Simulation summary

C11H8AgN5O3 [P-1] by r²SCAN+rVV10 => avg. Bader charge (Ag) 0.70 e, avg. Bader charge (C) 0.21 e, avg. Bader charge (O) -0.58 e, avg. Bader charge (N) -0.41 e, avg. Bader charge (H) 0.10 e